Relaxed structures from a DFT study of these cases:
- an O vacancy with added F near the interface of Al2O3 on As-terminated GaAs(001)
- an O vacancy near the interface of Al2O3 on As-terminated GaAs(001)

They can include metastable forms and reference structures, such as a clean host or a free molecule. Learned potentials proposed many of the starting structures, and made any amorphous part.

A periodic cell (Al56As56FGa48H4O77, charge -1), relaxed in r2SCAN:
242
Lattice="11.3358 0 0 0 11.3358 0 -0.0883 -0.3394 31.3893" pbc="T T T"
As 9.639 3.461 0.068
As 3.647 3.548 0.268
As 1.156 6.552 0.285
As 7.53 7.294 0.322
As 0.886 0.404 0.394
H 0.087 5.495 0.51
As 10.342 10.024 0.581
As 4.861 10.151 0.735
As 6.569 0.59 0.922
Ga 8.586 5.282 1.403
Ga 11.175 2.529 1.642
Ga 5.385 2.689 1.747
Ga 2.72 5.285 1.702
Ga 0.053 8.073 1.828
Ga 5.9 8.183 1.883
Ga 2.765 11.024 1.893
Ga 8.583 10.95 2.086
As 7.074 3.983 3.005
As 9.842 6.691 3.124
As 4.24 6.756 3.06
As 1.326 3.867 3.161
As 4.129 1.181 3.281
As 9.939 1.174 3.303
As 1.447 9.498 3.264
As 7.145 9.551 3.453
Ga 5.653 5.343 4.498
Ga 8.41 2.59 4.578
Ga 11.273 5.312 4.561
Ga 2.871 8.088 4.627
Ga 0.003 10.987 4.639
Ga 2.716 2.559 4.684
Ga 8.551 8.059 4.717
Ga 5.605 11.056 4.66
As 7.043 1.144 6.022
As 9.848 3.949 6.026
As 4.222 3.974 5.994
As 1.389 6.706 6
As 7.024 6.705 6.042
As 4.21 9.588 6.035
As 1.368 1.08 6.077
As 9.93 9.569 6.055
Ga 11.258 2.507 7.443
Ga 5.613 2.551 7.428
Ga 0.011 8.149 7.439
Ga 5.637 8.182 7.438
Ga 8.468 11.019 7.42
Ga 2.803 5.344 7.452
Ga 8.447 5.33 7.473
Ga 2.798 11.003 7.475
As 4.219 1.121 8.846
As 1.361 3.921 8.844
As 9.884 6.77 8.84
As 7.048 9.609 8.841
As 9.858 1.095 8.864
As 7.022 3.929 8.875
As 4.204 6.789 8.856
As 1.38 9.573 8.868
Ga 2.785 2.521 10.273
Ga 8.438 2.514 10.287
Ga 11.276 5.341 10.262
Ga 5.626 5.387 10.269
Ga 2.794 8.187 10.302
Ga 8.467 8.187 10.256
Ga 11.271 10.98 10.263
Ga 5.642 11.05 10.264
As 1.357 1.069 11.635
As 7.059 1.096 11.716
As 4.201 3.988 11.659
As 9.811 3.983 11.681
As 1.359 6.745 11.68
As 7.058 6.787 11.689
As 4.21 9.647 11.665
As 9.838 9.59 11.7
Ga 11.217 2.478 12.977
Ga 5.657 2.608 13.051
Ga 2.78 5.363 13.132
Ga 11.235 8.122 13.082
Ga 5.662 8.262 13.053
Ga 2.785 11.044 13.107
Ga 8.419 5.386 13.203
Ga 8.453 11.003 13.184
As 4.216 1.242 14.408
As 1.317 3.823 14.372
As 1.325 9.542 14.428
As 9.902 1.125 14.494
As 4.261 6.874 14.469
As 7.003 3.946 14.615
As 9.873 6.779 14.638
As 6.994 9.587 14.603
Ga 5.613 -0.115 15.861
Ga 2.754 2.548 15.911
Ga 11.204 5.081 15.869
Ga 2.808 8.266 15.892
Ga 0.053 11.031 15.884
Ga 8.468 2.468 16.019
Ga 5.45 5.34 15.975
Ga 8.535 8.302 16.112
As 1.894 6.129 16.939
As 3.636 10.318 17.098
As 9.51 10.238 17.161
As 1.788 0.712 17.317
As 10.124 3.569 17.424
As 3.658 4.384 17.375
As 7.09 6.659 17.447
As 6.937 1.158 17.482
H 5.841 2.26 17.538
H 1.427 6.371 18.349
Al 8.722 5.147 18.573
Al 9.844 9.853 19.461
Al 4.047 10.137 19.482
O 9.749 6.043 19.683
Al 6.514 7.131 19.715
O 10.754 8.346 19.894
O 5.214 0.226 20.128
O 8.143 4.291 20.14
O 8.169 10.041 20.101
O 2.328 10.361 20.083
O 2.058 7.466 20.18
O 2.669 1.942 20.31
O 5.034 6.35 20.318
Al 1.038 9.044 20.35
Al 7.112 0.055 20.468
Al 1.359 0.552 20.467
O 5.409 3.26 20.49
Al 3.854 7.764 20.45
O 11.189 10.68 20.467
O 8.148 1.536 20.595
Al 4.39 1.774 20.612
O 0.19 1.95 20.644
O 0.338 4.589 20.635
O 2.813 4.649 20.782
Al 1.528 5.882 20.802
O 7.771 7.541 20.835
Al 7.181 3.044 20.852
Al 1.513 3.243 20.948
Al 9.874 4.703 20.925
Al 9.582 7.371 20.927
Al 4.546 4.805 21.143
Al 9.909 1.602 21.307
F 5.813 9.012 21.334
Al 7.697 9.108 21.87
O 9.619 3.223 22.068
O 9.495 8.896 22.107
O 0.953 9.023 22.13
O 9.776 6 22.161
O 7.223 10.903 22.242
O 1.725 0.573 22.319
O 3.701 7.777 22.253
O 4.399 1.603 22.394
Al 10.82 10.093 22.395
O 1.332 6.337 22.518
O 10.066 0.399 22.571
O 6.953 2.86 22.654
O 4.849 4.914 22.818
O 1.503 3.4 22.881
Al 2.063 7.926 22.935
Al 3.349 0.306 23.044
Al 5.009 8.748 23.066
O 4.066 10.163 23.219
O 6.795 8.488 23.402
Al 8.537 3.025 23.455
Al 1.349 1.778 23.595
Al 5.512 2.306 23.565
Al 1.359 5.019 23.688
Al 7.58 0.14 23.853
Al 9.623 5.877 23.884
O 11.198 10.317 24.186
O 8.625 1.538 24.326
O 8.523 4.489 24.384
O 6.048 0.816 24.464
O 2.751 1.109 24.52
Al 4.628 5.084 24.548
O 9.059 7.344 24.515
Al 10.066 0.396 24.594
O -0.02 1.792 24.646
O 11.151 5.228 24.632
O 2.758 5.546 24.618
O 2.007 8.419 24.625
O 8.709 10.396 24.689
O 4.82 8.119 24.821
O 4.952 3.313 24.858
Al 6.57 7.663 24.952
O 6.322 5.916 25.123
Al 9.145 8.824 25.364
Al 0.765 9.468 25.37
Al 3.462 8.948 25.696
Al 7.558 4.878 25.86
Al 5.627 0.244 26.091
O 4.263 10.499 26.068
Al 2.867 0.486 26.194
O 7.574 8.434 26.29
O 10.751 8.757 26.338
O 1.896 10.317 26.344
Al 0.023 1.967 26.422
Al 10.857 5.06 26.431
Al 2.739 5.988 26.378
O 4.167 4.995 26.488
O 10.334 0.518 26.559
Al 4.761 3.348 26.663
O 9.058 5.563 26.659
O 4.5 1.479 26.827
O 1.743 1.829 26.852
O 6.583 3.771 26.933
O 3.166 7.656 26.929
O 7.033 -0.025 26.985
O 10.673 3.442 27.027
O 1.127 5.599 26.985
Al 7.748 8.368 28.021
Al 11.15 8.682 28.117
Al 10.369 0.312 28.322
O 3.778 3.113 28.418
Al 8.885 5.611 28.434
O 7.472 6.701 28.524
Al 1.781 2.342 28.591
O 9.44 8.586 28.647
Al 6.982 0.107 28.696
Al 4.478 1.373 28.743
Al 6.827 3.543 28.712
O 1.065 7.608 28.693
Al 2.98 7.698 28.721
O 0.23 10.33 28.699
O -0.079 1.755 28.796
O 10.574 5.47 28.82
O 8.487 3.983 28.899
Al 1.064 5.728 28.91
O 5.174 -0.262 29.011
O 6.263 1.902 29
O 2.705 0.862 29.096
Al 10.61 3.524 29.115
O 2.934 5.889 29.054
O 8.84 -0.001 29.161
O 1.132 3.882 29.175
O 4.875 7.771 29.265
O 7.144 9.505 29.261
O 5.677 4.836 29.372
O 2.968 9.406 29.376
Al 3.918 4.473 29.598
Al 1.784 10.726 29.578
Al 6.124 6.539 29.734
Al 4.78 9.519 29.731
Al 8.836 9.703 29.982
H 6.865 0.42 30.858

A periodic cell (Al56As56FGa48H4O77, charge -1), relaxed in r2SCAN:
242
Lattice="11.3358 0 0 0 11.3358 0 -0.0883 -0.3394 31.3893" pbc="T T T"
As 9.634 3.449 0.065
As 3.672 3.528 0.296
As 1.129 6.472 0.327
As 7.552 7.296 0.321
As 0.895 0.398 0.413
H 0.075 5.426 0.638
As 10.343 10.013 0.569
As 4.881 10.143 0.729
As 6.591 0.577 0.925
Ga 8.598 5.271 1.4
Ga 11.181 2.51 1.633
Ga 2.741 5.257 1.727
Ga 5.41 2.665 1.763
Ga 0.06 8.059 1.82
Ga 5.916 8.175 1.879
Ga 2.786 11.01 1.895
Ga 8.6 10.931 2.086
As 7.097 3.967 3.015
As 4.264 6.739 3.069
As 9.857 6.675 3.132
As 1.34 3.835 3.174
As 4.151 1.157 3.295
As 9.956 1.155 3.307
As 1.466 9.477 3.26
As 7.163 9.532 3.458
Ga 5.675 5.323 4.502
Ga 8.434 2.57 4.581
Ga 11.293 5.291 4.56
Ga 2.891 8.069 4.625
Ga 0.025 10.966 4.633
Ga 2.733 2.53 4.69
Ga 8.567 8.038 4.719
Ga 5.628 11.033 4.665
As 7.071 1.119 6.029
As 4.246 3.948 5.998
As 9.876 3.925 6.034
As 1.415 6.681 6.004
As 4.234 9.562 6.043
As 1.392 1.048 6.084
As 7.048 6.679 6.051
As 9.957 9.545 6.054
Ga 5.641 2.526 7.427
Ga 11.288 2.479 7.443
Ga 0.039 8.127 7.434
Ga 5.663 8.154 7.44
Ga 8.5 10.993 7.418
Ga 2.833 5.319 7.451
Ga 8.477 5.306 7.475
Ga 2.825 10.975 7.478
As 1.398 3.89 8.846
As 9.92 6.744 8.844
As 7.085 9.576 8.841
As 4.252 1.091 8.85
As 9.893 1.064 8.869
As 7.056 3.9 8.878
As 4.238 6.757 8.864
As 1.411 9.544 8.874
Ga 2.824 2.493 10.273
Ga 8.475 2.484 10.281
Ga -0.018 5.313 10.255
Ga 5.665 5.355 10.272
Ga 2.826 8.157 10.3
Ga 8.504 8.157 10.258
Ga -0.029 10.951 10.267
Ga 5.682 11.018 10.255
As 1.398 1.04 11.641
As 7.102 1.06 11.711
As 4.249 3.95 11.669
As 9.853 3.954 11.675
As 1.4 6.708 11.685
As 7.105 6.747 11.697
As 4.254 9.614 11.658
As 9.874 9.559 11.71
Ga 11.256 2.456 12.971
Ga 5.699 8.223 13.042
Ga 5.708 2.56 13.052
Ga 2.839 5.339 13.13
Ga 11.274 8.085 13.078
Ga 2.839 11.013 13.097
Ga 8.47 5.34 13.207
Ga 8.492 10.978 13.186
As 4.269 1.202 14.418
As 1.382 3.784 14.365
As 1.388 9.496 14.402
As 9.951 1.101 14.498
As 4.33 6.827 14.477
As 7.054 3.894 14.622
As 7.021 9.559 14.592
As 9.907 6.747 14.653
Ga 0.13 10.995 15.838
Ga 2.814 2.515 15.916
Ga -0.029 5.066 15.853
Ga 2.873 8.236 15.871
Ga 5.623 11.147 15.879
Ga 8.526 2.442 16.032
Ga 5.548 5.31 15.996
Ga 8.522 8.276 16.114
As 1.974 6.11 16.949
As 9.597 10.185 17.102
As 3.663 10.258 17.122
As 1.835 0.674 17.294
As 3.724 4.355 17.376
As 6.99 1.086 17.485
As 10.22 3.529 17.461
As 7.052 6.687 17.522
H 5.914 2.192 17.616
Al 9.059 5.479 18.098
H 1.522 6.372 18.362
Al 9.912 9.884 19.401
Al 4.045 10.113 19.529
O 9.636 6.085 19.632
O 10.781 8.353 19.904
O 8.192 10.166 19.944
O 5.169 0.262 20.028
Al 6.911 6.339 20.02
O 2.334 10.41 20.087
Al 7.111 0.242 20.171
O 2.125 7.506 20.211
O 2.597 1.984 20.263
Al 1.324 0.594 20.448
O 5.332 3.234 20.44
Al 1.083 9.076 20.369
O 11.205 10.708 20.414
O 8.119 1.752 20.455
O 7.676 4.762 20.518
O 5.145 6.251 20.473
Al 4.004 7.748 20.511
Al 4.314 1.76 20.562
O 0.138 2.01 20.585
O 0.3 4.682 20.591
O 2.772 4.673 20.78
Al 1.532 5.943 20.814
O 7.805 7.618 20.828
Al 7.082 3.176 20.883
Al 1.448 3.292 20.92
Al 9.841 4.828 20.905
Al 9.597 7.479 20.97
Al 9.858 1.707 21.244
Al 4.487 4.722 21.166
Al 7.701 9.324 21.531
F 5.877 8.979 21.557
O 9.527 3.349 21.958
O 7.192 11.057 22.018
O 9.827 6.108 22.146
O 9.426 9.048 22.056
O 0.923 9.067 22.137
O 1.654 0.607 22.299
O 4.307 1.643 22.333
O 3.732 7.741 22.31
Al 10.811 10.191 22.41
O 10.027 0.493 22.485
O 1.323 6.37 22.526
O 6.91 2.86 22.641
O 1.414 3.435 22.849
O 4.759 4.498 22.874
Al 2.055 7.968 22.947
Al 3.296 0.356 23.031
O 4.003 10.2 23.142
Al 4.967 8.801 23.154
Al 8.489 3.154 23.405
Al 5.329 2.556 23.469
Al 7.466 0.394 23.63
Al 1.267 1.807 23.581
Al 1.302 5.044 23.689
O 6.748 8.539 23.77
Al 9.645 5.982 23.892
O 11.084 10.376 24.205
O 8.601 1.671 24.26
O 8.447 4.631 24.307
O 5.95 0.955 24.355
O 2.693 1.177 24.488
O 9.252 7.496 24.482
O 8.492 10.569 24.511
Al 9.953 0.436 24.619
O 11.248 1.829 24.645
Al 4.494 5 24.612
O 11.121 5.246 24.648
O 2.715 5.545 24.62
O 1.911 8.444 24.615
Al 8.299 8.864 24.697
O 4.541 8.125 24.843
O 4.842 3.285 24.97
O 6.162 5.876 25.114
Al 6.14 7.616 25.212
Al 0.621 9.441 25.392
Al 7.501 4.908 25.837
Al 3.253 9.061 25.756
Al 5.598 0.325 25.985
O 4.241 10.551 25.983
Al 2.841 0.536 26.155
O 1.878 10.354 26.248
O 7.351 8.393 26.264
Al -0.025 1.993 26.419
Al 2.688 6.059 26.386
O 10.269 0.54 26.542
O 4.092 5.031 26.531
Al 10.836 5.133 26.471
O 11.02 8.549 26.496
O 8.998 5.577 26.625
Al 4.702 3.376 26.747
O 4.455 1.49 26.841
O 6.983 0.024 26.914
O 1.702 1.845 26.85
O 6.55 3.819 26.942
O 10.647 3.483 27.021
O 1.121 5.621 27.025
O 3.1 7.711 26.987
Al 7.814 8.377 27.953
Al 11.212 8.633 28.184
Al 10.36 0.278 28.299
O 3.798 3.13 28.447
Al 8.864 5.623 28.405
O 7.469 6.723 28.5
Al 6.969 0.108 28.626
Al 1.721 2.328 28.595
Al 4.468 1.37 28.734
Al 6.831 3.546 28.71
O 9.457 8.584 28.671
O 0.244 10.337 28.728
O 11.212 1.752 28.763
O 10.558 5.491 28.765
Al 2.967 7.689 28.793
O 8.496 3.986 28.884
O 1.097 7.581 28.889
O 5.176 -0.254 29.01
O 6.265 1.906 28.979
Al 1.067 5.716 28.957
O 8.819 -0.006 29.131
O 2.688 0.883 29.109
Al 10.562 3.53 29.067
O 2.943 5.872 29.124
O 1.091 3.869 29.186
O 7.138 9.498 29.19
O 4.867 7.764 29.287
O 5.7 4.845 29.396
O 2.986 9.428 29.394
Al 3.942 4.475 29.64
Al 1.791 10.735 29.594
Al 6.142 6.559 29.727
Al 4.802 9.521 29.716
Al 8.815 9.701 29.958
H 6.872 0.423 30.862

A periodic cell (Al56As56FGa48H4O77, charge +1), relaxed in HSE06:
242
Lattice="11.3358 0 0 0 11.3358 0 -0.0883 -0.3394 31.3893" pbc="T T T"
As 9.623 3.457 0.014
As 3.64 3.506 0.241
As 1.114 6.498 0.249
As 7.563 7.324 0.283
As 0.872 0.391 0.373
H 0.051 5.444 0.512
As 10.348 10.02 0.548
As 4.865 10.146 0.74
As 6.568 0.568 0.914
Ga 8.593 5.282 1.368
Ga 11.172 2.522 1.598
Ga 5.395 2.674 1.735
Ga 2.72 5.261 1.669
Ga 0.052 8.058 1.79
Ga 5.915 8.165 1.864
Ga 2.765 11.015 1.879
Ga 8.592 10.929 2.07
As 7.094 3.967 2.98
As 4.254 6.726 3.03
As 1.333 3.84 3.134
As 9.855 6.669 3.102
As 1.455 9.472 3.236
As 4.142 1.162 3.268
As 9.957 1.158 3.276
As 7.157 9.528 3.44
Ga 5.671 5.316 4.48
Ga 11.29 5.285 4.543
Ga 8.429 2.566 4.56
Ga 2.889 8.061 4.603
Ga 0.02 10.964 4.616
Ga 5.621 11.032 4.648
Ga 2.729 2.536 4.67
Ga 8.568 8.033 4.704
As 7.074 1.109 6.016
As 4.249 3.94 5.986
As 9.877 3.914 6.02
As 1.417 6.67 5.989
As 7.05 6.668 6.035
As 4.236 9.549 6.027
As 9.959 9.538 6.044
As 1.395 1.043 6.069
Ga 5.645 2.513 7.421
Ga 11.291 2.469 7.438
Ga 2.836 5.308 7.447
Ga 0.043 8.115 7.428
Ga 5.668 8.142 7.433
Ga 8.502 10.982 7.415
Ga 8.48 5.294 7.467
Ga 2.829 10.964 7.467
As 9.928 6.726 8.846
As 7.093 9.558 8.847
As 9.902 1.047 8.874
As 4.262 1.071 8.851
As 1.407 3.873 8.851
As 7.065 3.882 8.88
As 4.248 6.74 8.868
As 1.421 9.527 8.873
Ga 2.834 2.469 10.277
Ga 8.485 2.466 10.288
Ga -0.01 5.295 10.262
Ga 5.676 5.333 10.277
Ga 2.836 8.138 10.304
Ga 8.514 8.136 10.267
Ga -0.014 10.932 10.271
Ga 5.693 10.999 10.262
As 1.416 1.012 11.664
As 7.119 1.036 11.731
As 4.265 3.918 11.684
As 9.87 3.928 11.697
As 1.415 6.686 11.704
As 7.121 6.717 11.719
As 9.894 9.537 11.728
As 4.267 9.589 11.677
Ga 11.272 2.424 12.99
Ga 5.728 2.536 13.072
Ga 2.851 5.301 13.139
Ga 11.289 8.06 13.097
Ga 5.714 8.195 13.055
Ga 2.863 10.986 13.122
Ga 8.485 5.307 13.229
Ga 8.519 10.958 13.203
As 1.406 3.743 14.399
As 1.404 9.473 14.448
As 9.978 1.073 14.546
As 4.299 1.168 14.462
As 4.353 6.777 14.497
As 7.054 9.522 14.612
As 7.08 3.851 14.666
As 9.932 6.712 14.687
Ga -0.016 5.019 15.875
Ga 2.856 8.133 15.871
Ga 0.136 10.955 15.895
Ga 5.699 11.129 15.898
Ga 2.849 2.487 15.951
Ga 5.566 5.264 16.017
Ga 8.558 2.41 16.085
Ga 8.554 8.245 16.13
As 1.999 6.03 16.999
As 3.689 10.199 17.089
As 9.58 10.175 17.154
As 1.883 0.628 17.355
As 3.755 4.314 17.421
As 10.241 3.511 17.531
As 7.065 6.664 17.548
As 7.045 1.02 17.566
H 5.964 2.118 17.735
Al 9.089 5.485 18.099
H 1.525 6.29 18.413
Al 9.976 9.848 19.433
Al 4.044 10.477 19.411
O 9.603 6.11 19.668
O 10.887 8.319 19.945
Al 6.997 6.337 20.03
O 5.193 0.357 20.082
F 4.774 8.936 20.062
O 8.328 10.145 20.108
Al 7.219 0.191 20.244
O 2.247 7.523 20.224
O 2.451 10.412 20.166
O 2.628 2.026 20.328
O 5.181 6.238 20.435
Al 1.154 9.107 20.397
O -0.022 10.676 20.427
Al 1.365 0.628 20.452
O 8.131 1.738 20.543
O 5.36 3.276 20.512
O 0.156 2.019 20.607
O 0.274 4.704 20.634
O 7.728 4.752 20.593
Al 4.341 1.836 20.651
Al 3.979 7.503 20.665
O 2.772 4.72 20.788
Al 1.506 5.961 20.802
Al 9.784 4.829 20.94
O 7.797 7.664 20.871
Al 7.104 3.175 20.963
Al 1.438 3.323 20.965
Al 9.627 7.478 20.98
Al 4.501 4.735 21.199
Al 9.879 1.714 21.276
Al 7.832 9.25 21.809
O 9.531 3.333 22.012
O 9.588 8.979 22.121
O 7.171 10.957 22.087
O 9.792 6.114 22.187
O 1.033 9.09 22.161
O 1.653 0.649 22.313
O 4.327 1.664 22.414
O 3.779 7.759 22.378
Al 10.907 10.205 22.384
O 10.057 0.462 22.479
O 1.33 6.415 22.517
O 6.9 2.854 22.71
O 1.41 3.482 22.895
O 4.763 4.824 22.865
Al 3.276 0.361 23.03
Al 2.087 7.966 22.989
O 4.049 10.237 22.972
O 6.655 8.577 23.15
Al 4.915 8.836 23.271
Al 8.498 3.078 23.455
Al 1.289 1.846 23.616
Al 5.446 2.334 23.597
Al 7.542 0.193 23.733
Al 1.288 5.11 23.723
Al 9.525 5.96 23.914
O 11.208 10.409 24.176
O 8.603 1.56 24.256
O 6.02 0.814 24.422
O 8.47 4.543 24.364
O 8.728 7.419 24.435
O 2.684 1.126 24.511
Al 10.027 0.444 24.602
Al 4.581 5.083 24.586
O 2.713 5.624 24.626
O 2.052 8.525 24.646
O 8.67 10.422 24.569
O 11.254 1.85 24.657
O 11.076 5.397 24.662
Al 6.722 7.683 24.81
O 4.911 3.313 24.904
O 4.912 8.255 24.927
O 6.279 5.962 25.05
Al 9.1 8.891 25.349
Al 0.763 9.552 25.376
Al 3.46 8.992 25.804
Al 7.485 4.925 25.851
O 4.218 10.577 25.992
Al 5.607 0.291 26.077
Al 2.834 0.544 26.205
O 7.556 8.532 26.255
O 10.72 8.767 26.264
Al 2.719 6.014 26.407
O 1.879 10.357 26.4
O 10.281 0.521 26.521
Al -0.035 1.996 26.458
O 4.145 5.026 26.467
Al 10.806 5.136 26.503
O 8.982 5.642 26.608
Al 4.725 3.376 26.701
O 4.468 1.506 26.829
O 1.708 1.89 26.817
O 6.544 3.823 26.935
O 7.001 0.016 26.976
O 10.589 3.487 26.987
O 1.119 5.611 26.976
O 3.152 7.676 26.957
Al 7.699 8.418 27.984
Al 11.113 8.692 28.093
Al 10.319 0.308 28.294
O 3.752 3.151 28.401
Al 8.821 5.671 28.393
O 7.407 6.751 28.471
Al 1.748 2.376 28.562
O 9.401 8.607 28.596
Al 6.945 0.129 28.69
O 11.208 1.774 28.681
Al 6.796 3.58 28.718
O 10.538 5.524 28.663
O 1.034 7.628 28.675
O 0.188 10.341 28.663
Al 4.447 1.403 28.752
Al 2.952 7.714 28.752
O 8.454 4.045 28.874
Al 1.036 5.747 28.907
O 5.138 -0.235 29.007
O 2.663 0.889 29.048
O 6.231 1.936 28.984
O 2.906 5.9 29.044
O 8.805 0.004 29.143
Al 10.547 3.548 29.053
O 1.063 3.898 29.139
O 7.107 9.531 29.238
O 4.829 7.795 29.286
O 5.651 4.872 29.376
O 2.938 9.432 29.369
Al 1.748 10.749 29.547
Al 3.899 4.493 29.612
Al 6.1 6.579 29.728
Al 4.747 9.548 29.742
Al 8.8 9.704 29.968
H 6.861 0.404 30.848

A periodic cell (Al56As56FGa48H4O77, charge -1), relaxed in HSE06:
242
Lattice="11.3358 0 0 0 11.3358 0 -0.0883 -0.3394 31.3893" pbc="T T T"
As 9.642 3.463 0.044
As 3.646 3.541 0.256
As 1.145 6.527 0.267
As 7.552 7.315 0.302
As 0.884 0.396 0.393
H 0.081 5.472 0.522
As 10.357 10.03 0.571
As 4.874 10.151 0.738
As 6.572 0.581 0.919
Ga 8.601 5.292 1.377
Ga 11.189 2.538 1.621
Ga 5.399 2.693 1.732
Ga 2.735 5.287 1.686
Ga 0.065 8.071 1.804
Ga 5.919 8.177 1.873
Ga 2.776 11.022 1.885
Ga 8.596 10.95 2.077
As 7.096 3.984 2.986
As 4.258 6.751 3.049
As 1.345 3.865 3.147
As 9.858 6.689 3.109
As 1.461 9.491 3.249
As 4.147 1.18 3.267
As 9.961 1.175 3.288
As 7.161 9.548 3.444
Ga 5.676 5.338 4.486
Ga 11.293 5.31 4.548
Ga 8.431 2.589 4.564
Ga 2.892 8.086 4.615
Ga 0.023 10.984 4.624
Ga 5.624 11.056 4.648
Ga 2.736 2.556 4.674
Ga 8.572 8.056 4.707
As 7.069 1.139 6.013
As 9.874 3.943 6.018
As 4.248 3.968 5.986
As 1.414 6.699 5.991
As 7.049 6.697 6.034
As 4.234 9.583 6.027
As 9.956 9.565 6.046
As 1.393 1.072 6.068
Ga 5.643 2.545 7.421
Ga 11.287 2.501 7.436
Ga 2.833 5.339 7.446
Ga 0.04 8.145 7.43
Ga 5.665 8.176 7.431
Ga 8.496 11.015 7.413
Ga 8.478 5.325 7.468
Ga 2.826 10.998 7.47
As 4.252 1.112 8.844
As 1.397 3.911 8.84
As 9.921 6.762 8.838
As 7.082 9.599 8.836
As 9.891 1.086 8.862
As 7.057 3.92 8.872
As 4.238 6.781 8.855
As 1.412 9.566 8.866
Ga 2.823 2.514 10.273
Ga 8.475 2.506 10.285
Ga -0.017 5.333 10.261
Ga 5.667 5.379 10.269
Ga 2.827 8.18 10.302
Ga 8.506 8.18 10.255
Ga 5.679 11.039 10.26
Ga 11.306 10.972 10.264
As 1.396 1.06 11.638
As 7.103 1.078 11.714
As 4.248 3.975 11.662
As 9.853 3.974 11.681
As 1.402 6.732 11.689
As 7.107 6.773 11.692
As 4.248 9.636 11.665
As 9.877 9.579 11.709
Ga 11.253 2.466 12.979
Ga 5.705 8.249 13.048
Ga 5.706 2.587 13.051
Ga 2.846 5.364 13.138
Ga 11.275 8.108 13.091
Ga 2.826 11.034 13.111
Ga 8.47 5.372 13.211
Ga 8.495 10.993 13.197
As 4.263 1.225 14.412
As 1.384 3.805 14.36
As 1.373 9.524 14.43
As 9.953 1.11 14.514
As 4.338 6.853 14.483
As 7.059 3.921 14.614
As 7.026 9.578 14.607
As 9.905 6.777 14.668
Ga -0.027 5.087 15.849
Ga 5.649 -0.131 15.879
Ga 2.813 2.536 15.915
Ga 2.881 8.264 15.879
Ga 0.103 11.002 15.896
Ga 8.507 2.45 16.029
Ga 5.562 5.332 15.999
Ga 8.528 8.306 16.151
As 1.992 6.123 16.93
As 3.667 10.31 17.111
As 9.543 10.239 17.176
As 1.844 0.696 17.308
As 10.237 3.524 17.444
As 3.727 4.378 17.363
As 6.985 1.135 17.497
As 7.076 6.682 17.538
H 5.906 2.249 17.565
Al 9.065 5.454 18.109
H 1.553 6.395 18.342
Al 9.837 9.845 19.488
Al 4.022 10.081 19.513
O 9.619 6.043 19.66
O 10.761 8.321 19.907
Al 6.917 6.285 20.04
O 5.181 0.218 20.114
O 8.162 10.082 20.098
O 2.299 10.375 20.079
O 2.091 7.45 20.203
O 2.604 1.936 20.331
Al 7.086 0.099 20.433
O 5.13 6.228 20.384
Al 1.067 9.02 20.363
Al 1.316 0.552 20.477
O 5.306 3.204 20.523
O 7.681 4.682 20.526
Al 3.993 7.715 20.451
O 11.173 10.673 20.476
O 8.067 1.648 20.562
Al 4.321 1.72 20.634
O 0.13 1.961 20.627
O 0.278 4.63 20.626
O 2.753 4.629 20.776
Al 1.513 5.894 20.824
Al 7.057 3.117 20.947
Al 1.444 3.254 20.943
Al 9.803 4.771 20.92
O 7.785 7.522 20.919
Al 9.583 7.435 20.991
Al 4.474 4.745 21.176
Al 9.842 1.638 21.282
F 5.774 9.06 21.383
Al 7.646 9.13 21.835
O 9.498 3.278 21.987
O 0.948 9.025 22.135
O 9.477 8.957 22.093
O 9.822 6.046 22.163
O 7.21 10.949 22.213
O 1.661 0.567 22.329
O 3.738 7.724 22.259
O 4.346 1.534 22.414
Al 10.819 10.139 22.374
O 10.036 0.444 22.547
O 1.336 6.342 22.536
O 6.88 2.821 22.715
O 4.772 4.802 22.849
O 1.441 3.405 22.875
Al 2.091 7.934 22.916
Al 3.274 0.265 23.06
Al 4.992 8.76 23.074
O 3.933 10.098 23.267
Al 8.48 3.041 23.443
O 6.781 8.534 23.424
Al 1.311 1.786 23.596
Al 5.435 2.267 23.594
Al 1.337 5.023 23.697
Al 7.563 0.157 23.831
Al 9.621 5.89 23.887
O 11.181 10.351 24.166
O 8.607 1.559 24.313
O 8.502 4.509 24.358
O 6.022 0.784 24.473
O 2.706 1.107 24.521
O 9.059 7.358 24.502
Al 10.041 0.415 24.593
Al 4.589 5.045 24.568
O 11.132 5.227 24.642
O 2.735 5.519 24.636
O 1.98 8.399 24.616
O -0.048 1.81 24.656
O 8.694 10.423 24.682
O 4.807 8.13 24.831
O 4.907 3.277 24.894
Al 6.544 7.672 24.95
O 6.298 5.917 25.104
Al 9.122 8.842 25.341
Al 0.744 9.468 25.333
Al 3.431 8.958 25.674
Al 7.534 4.886 25.845
Al 5.609 0.232 26.104
O 4.237 10.502 26.081
Al 2.848 0.478 26.192
O 7.568 8.434 26.28
O 10.733 8.777 26.316
O 1.88 10.304 26.312
Al 0.012 1.966 26.43
Al 10.843 5.059 26.445
Al 2.728 5.992 26.381
O 4.155 4.995 26.492
O 10.316 0.53 26.564
O 9.039 5.548 26.646
Al 4.742 3.344 26.685
O 4.483 1.469 26.84
O 1.729 1.816 26.859
O 6.567 3.783 26.929
O 3.151 7.663 26.92
O 7.013 -0.036 26.995
O 10.669 3.441 27.043
O 1.116 5.601 26.982
Al 7.752 8.376 28.009
Al 11.146 8.694 28.09
Al 10.361 0.316 28.323
O 3.78 3.116 28.414
Al 8.868 5.603 28.419
O 7.47 6.711 28.512
Al 1.769 2.335 28.591
O 9.442 8.595 28.632
Al 6.973 0.103 28.699
Al 4.472 1.371 28.743
Al 6.807 3.55 28.707
O 1.051 7.615 28.681
Al 2.967 7.705 28.707
O 0.225 10.336 28.69
O -0.081 1.753 28.8
O 10.563 5.467 28.787
O 8.46 3.994 28.908
Al 1.055 5.734 28.895
O 5.17 -0.26 29.031
O 6.253 1.906 28.995
O 2.923 5.898 29.044
O 2.7 0.866 29.103
Al 10.619 3.528 29.099
O 8.834 0.001 29.163
O 1.133 3.883 29.165
O 4.864 7.777 29.265
O 7.149 9.505 29.253
O 5.665 4.85 29.372
O 2.957 9.408 29.379
Al 3.907 4.482 29.588
Al 1.775 10.73 29.574
Al 6.123 6.552 29.722
Al 4.763 9.519 29.734
Al 8.838 9.702 29.969
H 6.869 0.416 30.857
